HSE06 with spin-orbit coupling gives Li2TlSb in Fm-3m a HSE06 band gap including spin–orbit coupling of 0.20 eV, an E_inv (HSE06, negative for inverted bands) of -0.20 eV and a HSE06 topological band gap of 0.20 eV.
HSE06 with spin-orbit coupling gives Ta2ReSbS6 in C2/m a HSE06 band gap including spin–orbit coupling of 0.24 eV and a HSE06 topological band gap of 0.24 eV.
HSE06 with spin-orbit coupling gives mitrofanovite Pt3Te4 in R-3m a HSE06 band gap including spin–orbit coupling of 0.00 eV.
HSE06 with spin-orbit coupling gives Y2PtN2 in I4/mmm a HSE06 band gap including spin–orbit coupling of 0.00 eV, an E_inv (HSE06, negative for inverted bands) of -0.54 eV and a HSE06 topological band gap of 0.00 eV.
HSE06 with spin-orbit coupling predicts that BiAs (bismuth arsenide) in Fm-3m has a HSE06 band gap including spin–orbit coupling of 0.12 eV and a HSE06 topological band gap of 0.12 eV.
HSE06 with spin-orbit coupling gives La2GeI2 in P-3m1 a HSE06 band gap including spin–orbit coupling of 0.55 eV, an E_inv (HSE06, negative for inverted bands) of 0.72 eV and a HSE06 topological band gap of 0.00 eV.
HSE06 with spin-orbit coupling gives Sn4Po3Te in Pm-3m a HSE06 band gap including spin–orbit coupling of 0.00 eV and a HSE06 topological band gap of 0.00 eV.